Ga2Nb4BC (P-31m) by revTPSS (remark: doubtful: it includes the strain energy of another functional's geometry) -> energy of formation -0.62 eV per atom
tetragonal WO3 (P4/nmm), substitutional Ir impurity at the W site (IrW), 1 out of 8 by HSE06 hybrid DFT (remark: doubtful: it includes the strain energy of another functional's geometry) -> substitution energy 7.93 eV
ordered CdS0.6Se0.4 (C2), neutral vacancy on the Cd sublattice (VCd) (site 3 of 3), 30-atom cell, chemical potentials of the pure elements by r2SCAN+D3(BJ) (remark: doubtful: it includes the strain energy of another functional's geometry) -> defect formation energy 4.48 eV
ReNb2TaS8 (Imm2), neutral vacancy on the S sublattice (VS) (site 2 of 4), periodic cell with 24 atoms by r2SCAN+rVV10 -> density of states within about 0.4 eV of the Fermi level 0.242 states/eV per atom
ScTeSe4 (C2/m) by HSE12s+SOC -> density of states within about 0.2 eV of the Fermi level 0.381 states/eV per atom
BiSn3LiTe5 (R3m) by N12 (remark: doubtful: it includes the strain energy of another functional's geometry) -> energy of formation -0.34 eV per atom
Ca4PAsBr2 (P2/m), substitutional I impurity at the Br site (IBr) (site 2 of 2), 1 out of 8 by HSE06 hybrid DFT -> calculated widest gap near the Fermi level 2.246 eV, calculated gap between filled and empty levels 2.246 eV
ordered AgAl0.5Ga0.5Te2 (I-4) by WC -> calculated widest gap near the Fermi level 0.611 eV, calculated gap between filled and empty levels 0.611 eV
GaNiO3 (R-3) by r2SCAN meta-GGA -> bulk modulus 220 GPa
SrCO3 (P21/m), (010) surface, 7.6 Å film by r2SCAN meta-GGA -> electron affinity 1.47 eV
Pd3Pt2 (I4/mmm) by r2SCAN+SOC -> density of states within about 0.4 eV of the Fermi level 1.497 states/eV per atom
ordered Ba1.5Sr0.5Zn4AlSn3 (Fmm2) by DFT-LDA (remark: doubtful: it includes the strain energy of another functional's geometry) -> energy of mixing from Ba2Zn4AlSn3 and Sr2Zn4AlSn3 in the P-4m2 structure 2.322 meV/atom
Ba2InO4 (I4/mmm), (001) surface, 13.1 Å film by DFT-LDA -> work function 4.09 eV
Ta5Te2 (I4/mmm), ultrathin sheet, 2-layer by HSE06+D3(BJ) -> density of states within about 0.2 eV of the Fermi level 0.432 states/eV per atom
Cu2CaGeSe4 (I-42m) by HSE06 hybrid DFT -> calculated band gap 1.79 eV
ordered Hf0.5Ti0.5O2 (P-42_1m) by r2SCAN meta-GGA -> lattice constant a 4.710 Å, lattice constant c 6.175 Å